Simulation summary

diamond cubic Si (space group Fd-3m), interstitial Na, charge +1, no free-carrier scattering, 1e20 defects/cm³; r2SCAN + T-matrix and Boltzmann transport (remark: this method missed its lab check on dopants that give free carriers); lattice thermal conductivity at 300 K (with only the defect's force-constant change, as if it had no mass): 120 W/(m K)
rearranged OH-terminated amorphous Al$_2$O$_3$ with 0.9 OH/nm² replaced by F, reaction OH(surface) + 1/2 F2(g) → F(surface) + 1/2 O2(g) + 1/2 H2(g), 1.11 nm^2 surface supercell; rev-vdW-DF2//r2SCAN+rVV10 (remark: not checked against measurements; one patch of a glass that a learned potential made); mean reaction energy (from zero up to this coverage): -0.84 eV
hexafluoroacetylacetone (enol) adsorbed on α-cristobalite SiO2(101) with 2.4 OSiMe3 and 2.4 OH per nm², adsorbed as the whole molecule, 0.61 per square nanometre; r2SCAN+rVV10 (remark: distant slab atoms move, so it may depend on the cell's size; one of several forms of this termination; at best metastable, as a reacted form is lower in r2SCAN+rVV10); net Bader charge on the adsorbate: -0.05 e; vacuum level shift on adsorption: 0.02 eV
polar orthorhombic (Pca21) Hf0.5Zr0.5O2 with Cd on 6.25% of the cation sites and compensating vacancies on 3.12% of the O sites, stress-free, one quasi-random Hf15Zr15Cd2O62 cell; HSE06; mean static permittivity (at fixed strain): 22.3; static permittivity along the long axis a (at fixed strain): 19.8; static permittivity along b (at fixed strain): 23.1; static permittivity along the polar axis c (at fixed strain): 24.0
Cl on O's site in amorphous In-Zn oxide (In:Zn = 1:1), at an O site originally bonded to In at 2.08 Å, In at 2.12 Å, In at 2.15 Å, Fermi level at the conduction band minimum, against ½Cl2 and ½O2; r²SCAN (remark: a learned potential made the glass; not checked against measurements; one site in one model; may include the glass's own relaxation; includes a lasting rearrangement of the glass); formation energy (charge +1): 1.04 eV
initially bare Al(111), after adsorbing 4.8 O per nm², reaction 1/2 O2(g) → O(surface), 0.83 nm² cell; rev-vdW-DF2//r2SCAN+rVV10 (remark: r2SCAN+rVV10 missed its lab check); mean reaction energy (from zero up to this coverage): -4.62 eV; mean reaction energy (from 3.6 per nm² up to this coverage): -4.72 eV
gaseous SeI2, name: selenium diiodide; B2GP-PLYP-D3(BJ)//ωB97X-D3(BJ) (remark: not checked against measurements); vertical ionization energy: 8.41 eV; adiabatic ionization energy: 8.42 eV; adiabatic electron affinity: 2.47 eV
gas-phase reaction AlHBr2 → AlBr + HBr; PBE0-D3(BJ) (remark: the same calculation in ωB97M-V missed its lab check); reaction enthalpy at 298 K: 212.0 kJ/mol; reaction entropy at 298 K and 1 bar: 127 J/(mol K)
thermal ALD of WSi2 on Si-terminated tetragonal WSi2(112) from W((CH3)3CN)2(N(CH3)2)2, then SiH3N(CH3)2, doses: 10 Pa for 2 s then 100 Pa for 10 s, with 5 s purges; a mean-field microkinetic model on r2SCAN+rVV10//rev-vdW-DF2 (worse than guessing on published processes) (remark: this model missed its lab check; growth from the precursor alone may be false; the model has no sink for the precursor's carbon, so any that stays limits growth; saturation is unsure, as dense layers rebuild the surface; self-limited growth, off the film's composition, with solid Si3N4 favoured; not yet steady); net Si growth per cycle (300 °C): 0.00 atoms/nm²; net W growth per cycle (300 °C): 0.18 atoms/nm²
ruthenium (Ru) (space group P6$_3$/mmc, #194), suspended (10-10)-oriented film, 0.7 nm in thickness,, 6 atomic layers thick, both surfaces Ru-terminated and cut 0.78 Å above the subsurface layer, top surface covered by an ordered Cl overlayer of 8.7 atoms nm⁻²; r²SCAN (remark: magnetic here, unlike the bulk, perhaps spuriously; functionals differ widely on its moments); density of states at the Fermi level (per atom of the conductor): 1.18 states/(eV atom)
Gd,Sc-codoped polar orthorhombic (Pca2_1) HfO$_2$ with Gd on 6.25% and Sc on 6.25% of the cation sites and compensating vacancies on 3.12% of the O sites, zero stress, single Hf$_{28}$Gd$_2$Sc$_2$O$_{62}$ SQS, homogeneous polarization switching via the tetragonal phase; r²SCAN (remark: not checked against measurements); switching barrier: 50.8 meV per formula unit; energy of the reversed state relative to the start, with the dopants left in place: 21.5 meV per formula unit; spontaneous polarization (half the charge switched along c): 43.6 μC/cm²
amorphous InGaZnO_x (In/Ga/Zn molar ratio 3/1/1), O atom (bonded to 4 In; 3.34 Å from the defect) at an O vacancy (charge 0; the missing O was bonded to 4 In; nearest metals In at 1.9 Å, In at 2.0 Å, In at 2.6 Å, In at 2.6 Å and In at 3.6 Å); HSE06 on r2SCAN geometries (remark: such values missed their lab check; a learned potential made the glass); quadrupole coupling C_Q of ¹⁷O: 2.86 MHz
gas-phase reaction RuH2(CO)4 → RuH(CO)4 + H; a collision-limit estimate on ωB97M(2)//PBE0-D3(BJ) (remark: not checked against measurements); log10 of an upper bound on the high-pressure rate constant in s⁻¹ (200 °C): -17.3; log10 of an upper bound on the high-pressure rate constant in s⁻¹ (300 °C): -11.3; log10 of an upper bound on the high-pressure rate constant in s⁻¹ (400 °C): -7.1
the reaction C2H4* → CH2CH* + H* on Si-terminated CoSi2(111); rev-vdW-DF2; C-H distance in the transition state (breaking bond): 1.48 Å; magnitude of the transition state's imaginary frequency (rigid slab): 713 cm-1; net Bader charge on the adsorbate in the transition state: -1.16 e; zero-point correction to the forward barrier: -0.14 eV
gaseous InPhCl2⁻, doublet, anion of: dichloro(phenyl)indium; ωB97X-D3(BJ); In-C distance (center to ligand): 2.192 Å; In-Cl distance (center to ligand): 2.452 Å; smallest C-In-Cl angle: 104 degrees; largest C-In-Cl angle: 105 degrees; Cl-In-Cl angle: 109 degrees
low-k organosilicate glass (SiCOH) with a 2:3 CH3:Si ratio (Si$_{27}$C$_{18}$O$_{45}$H$_{54}$ supercell), reaction Si-CH3 + HCl → Si-Cl + CH4 of one molecule with one Si-CH3 bond, attack on Si bonded to 3 O and 1 C, cleaving one typical 1.84 Å bond to C that carries 3 H and 1 Si, at 111°, 111° and 111° to that bond; transition-state theory on r2SCAN+rVV10 (remark: not checked against measurements; the glass is a bond-switching model; no tunnelling or back reaction); log10 of the prefactor in s⁻¹ (including the zero-point term, 900 °C): 12.8